{"formula": "Mg2CdHg4S7", "sg": "R3m", "case": "+0.5% biaxial strain in the (0001) plane", "xc": "AM05", "volume [Å³ per atom]": 25.2}
{"formula": "LaIBr2", "sg": "Cmc21, no. 36", "xc": "rev-vdW-DF2", "volume [Å³ per atom]": 34.6}
{"formula": "W2AlSi3", "sg": "P4mm, no. 99", "xc": "LDA", "density of states within about 0.2 eV of the Fermi level [states/eV per atom]": 0.345}
{"formula": "ordered Ga0.4Al0.6Sb", "sg": "I-4m2, no. 119", "xc": "r2SCAN", "calculated smallest direct gap [eV]": 1.166}